{"compound": "Ti", "space_group": "Fm-3m, cubic", "method": "DFT (LDA)", "density of states at the Fermi level [states/eV per atom]": 1.661, "mean Fermi velocity [10⁵ m/s]": 3.646}